vdW-DF2 predicts that the (110) surface of AgBi3O4Br2 (Amm2) (3.9 Å film) has an ionisation energy of 6.28 eV.

HSEsol gives the (010) surface plane of monoclinic GaAl2PSb2 (Cm, #8) (6.3 Å slab) an ionisation energy of 5.50 eV.

WC predicts that the (11-20) surface plane of trigonal Pb2CdSeTe2 (P3m1, #156) (8.7 Å slab) has an ionisation energy of 4.80 eV.

rev-vdW-DF2 gives a 2D sheet of monoclinic TlCdFBr2 (P21/m, #11) (1L nanosheet) an ionisation energy of 6.76 eV.

DFT-PBEsol gives the (100) surface plane of monoclinic ThTlTe2Br (P21/m, #11) (9.1 Å slab) an ionisation energy of 5.75 eV.

DFT (LDA) predicts that the (110) surface plane of orthorhombic RbIO3 (Pmn21, #31) (10.9 Å slab) has an ionisation energy of 6.02 eV.

hybrid DFT (HSE06) gives the (11-20) surface of Ge3SeTe2 (P3m1) (10.2 Å film) an ionisation energy of 5.10 eV.

mBEEF predicts that the (110) surface plane of monoclinic HfH2Se2 (C2/m, #12) (13.2 Å slab) has an ionisation energy of 6.80 eV.

Experimentally, LiI (Fm-3m) has an ionisation energy of 7.3 eV (photoemission threshold). DFT (LDA) predicts that the (110) surface plane of cubic LiI (Fm-3m, #225) (10.5 Å slab) has an ionisation energy of 5.97 eV.

hybrid DFT (HSE06) predicts that the (11-20) surface plane of hexagonal FeCN2 (P63/mmc, #194) (7.6 Å slab) (remark: not the ground state) has an ionisation energy of 5.22 eV.

sX-LDA predicts that the (010) surface plane of orthorhombic YAlN2 (Pna21, #33) (10.5 Å slab) has an ionisation energy of 4.60 eV.

DFT-PBEsol gives the (010) surface plane of monoclinic Cs2BaCd2Te4 (C2/m, #12) (7.1 Å slab) an ionisation energy of 3.28 eV.

hybrid DFT (HSE06) gives the (001) surface plane of monoclinic SrSeO3 (P21/m, #11) (18.7 Å slab) an ionisation energy of 6.43 eV.

rev-vdW-DF2 predicts that the (110) surface plane of anticotunnite Cs2S (13.5 Å slab) has an ionisation energy of 2.83 eV.

r2SCAN+D3(BJ) predicts that the (100) surface plane of orthorhombic CaMgSb2 (Pmmn, #59) (4.4 Å slab) has an ionisation energy of 4.43 eV.

DFT-PBEsol predicts that the (100) surface of Cd2HgS2Te (I-4m2) (8.6 Å film) has an ionisation energy of 5.32 eV.